Computed values

Q: What does Boltzmann equation in PET-MAD, on a structure that the potential relaxed and DFT didn't give for PtS (P42/mmc) (temperature: 300)?
A: The Tr(κ_L)/3 at 300 K (BTE, ML interatomic potential) is 59.73 W/mK, the κ_L along the highest-κ_L direction (BTE, MLIP, 300 K) is 62.40 W/mK, the Boltzmann-transport lattice thermal conductivity κ_l along the poorest-conducting direction at 300 K from a machine-learned force field is 54.38 W/mK, the max-to-min anisotropy ratio of the phonon thermal conductivity at 300 K from BTE calculations with a machine-learned force field is 1.15, the isotropic average of κ_l at 300 K in the absence of isotopic disorder (MLFF-based Boltzmann transport calculation) is 61.97 W/mK and the mean relative phonon linewidth at 300 K (BTE, machine-learning potential) is 0.28 %.